a-HfO2 with a surface OH coverage of 6.7 per nm², reaction OH* + Si(nBu)(OH)3 → C4H11O3Si* + H2O (Si(nBu)(OH)3 = butyltrihydroxysilane), 1.19 nm² surface unit cell, gas-phase pressure of 10 Pa / transition-state theory on optB88-vdW//r2SCAN+rVV10 (remark: r2SCAN+rVV10 missed its lab check on sticking probabilities; a lower path may exist; one patch of a glass that a learned potential made; with estimated vibrations) / log10 of the net rate per site in s⁻¹, ignoring competing reactions (150 °C): 4.3 / log10 of the net rate per site in s⁻¹, ignoring competing reactions (250 °C): 4.3 / log10 of the net rate per site in s⁻¹, ignoring competing reactions (350 °C): 4.3 / log10 of the net rate per site in s⁻¹, ignoring competing reactions (450 °C): 4.2